Compound, Symmetry, System, Method, Strain normal to the (001) plane [%]
V3PdCu3Mg, P4mm, +2.4% biaxial strain in the (001) plane, GGA-PBEsol, -3.410